crystal & symmetry & functional & calculated smallest direct gap [eV] \\
\hline
monoclinic Li₃BiSe₃S & Cm & GW (G0W0@HSE06) & 2.335 \\